Computed values

PBE run on MoSiC2 in P3m1, neutral Si vacancy (site 1 of 2), 32-atom cell finished: density of states within about 0.4 eV of the Fermi level = 0.425 states/eV per atom
r2SCAN+D3(BJ) run on Si2CGe in P-4m2 finished: density of states within about 0.4 eV of the Fermi level = 0.131 states/eV per atom
LDA run on Ge7C in P-43m finished: density of states within about 0.4 eV of the Fermi level = 0.084 states/eV per atom, shear modulus (Hill average) = 60.76 GPa, Young's modulus (Hill average) = 148.4 GPa, highest zone-centre vibration of the computed cell = 509.7 cm⁻¹, energy of mixing from Ge and C in the Fd-3m structure = 314.4 meV/atom, Poisson's ratio (Hill average) = 0.222
r2SCAN run on Ag2PdH4 in I4/mmm finished: density of states within about 0.4 eV of the Fermi level = 0.033 states/eV per atom